Computed values

[MACE-MPA-0 (machine-learned potential)] Mn₃As (space group Cmcm, no. 63) (remark: not the ground state): E_form = -0.18 eV/atom
[PBEsol] Sn₃Ni₁₂Cr (space group P4/mmm, no. 123): E_form = -0.17 eV/atom
[r2SCAN] Mg₃CuO₄ (space group R3̄m, no. 166): E_form = -2.39 eV/atom
[HSE06] strontium pyroantimonate (space group C2/m, no. 12): E_form = -2.03 eV/atom